{"formula": "CuHfP₂ (copper hafnium phosphide)", "sg": "P4/nmm", "xc": "HSE06", "DOS near E_F (about ±0.4 eV) [states/eV per atom]": 0.226}
{"formula": "BaAg2BSe4", "sg": "I-42m", "case": "C substituting for B, 1 in 4", "xc": "PET-MAD-S 1.6 (machine-learned potential)", "ΔE_sub [eV]": 2.02}
{"formula": "Co6GaAl5", "sg": "Cmmm", "case": "(010) surface, 18.0 Å film", "xc": "r2SCAN", "DOS near E_F (about ±0.2 eV) [states/eV per atom]": 0.427}
{"formula": "Nb₈In intermetallic", "sg": "I4/mmm", "case": "(100) surface, 19.7 Å thick film", "xc": "PBEsol", "work function Φ [eV]": 3.98}
{"formula": "WPd₃ intermetallic", "case": "(100) film, film thickness ca. 9 Å, {0001} surface in the underlying hexagonal setting, Ni substitution at the outermost Pd positions", "xc": "HSE06", "theoretical electronic band gap [eV]": 0.00}
{"formula": "CrAg₈ intermetallic", "sg": "I4/mmm", "xc": "r2SCAN", "DOS near E_F (about ±0.4 eV) [states/eV per atom]": 0.280, "maximum local spin moment [μB]": 4.125}
{"formula": "MoCrC (molybdenum chromium carbide)", "sg": "P3m1", "case": "(112̄0) surface, 7.3 Å thick film", "xc": "r2SCAN", "surface formation energy [J/m^2]": 3.14}
{"formula": "Na₂TlPO₄", "sg": "I4̄2m", "case": "(100) surface, 14.1 Å thick film", "xc": "HSE06", "theoretical electronic band gap [eV]": 3.39}
{"formula": "Mn₂VPO₇", "sg": "Cm", "case": "neutral vanadium self-interstitial, 33-atom supercell", "xc": "r2SCAN", "total magnetic moment per cell [μB]": 35, "maximum local spin moment [μB]": 4.296}
{"formula": "AuNbS3", "sg": "P21/m", "case": "sheet, 1 layer", "xc": "r2SCAN+rVV10", "electron affinity χ [eV]": 5.38}
{"formula": "SnSi₃C", "sg": "R3m", "case": "V_Si (q = 0) center (site 6 of 6), vs. pure elements, 40 atoms/cell", "xc": "optB88-vdW", "remark": "doubtful: it includes the strain energy of another functional's geometry", "formation energy E_f [eV]": -1.43}
{"formula": "Hg₂Zn₅Te₇ (mercury zinc telluride)", "sg": "I4̄m2", "case": "Teᵢ (q = 0) center, vs. pure elements, 28 atoms/cell", "xc": "HSE06", "remark": "doubtful: it includes the strain energy of another functional's geometry", "formation energy E_f [eV]": 1.64}